Within HSEsol, Al replacing Pb (site 1 of 3) in SrPb₃Ti₄O₁₂ (space group Amm2, No. 38) (1 out of 6) is found to have a theoretical largest spacing between adjacent energy levels near the Fermi level of 2.735 eV, a theoretical energy separation between the highest filled and lowest empty states of 0.125 eV, a total spin moment ms of the cell of 1 μ_B and a largest local spin magnetic moment μ_spin of 0.186 μ_B.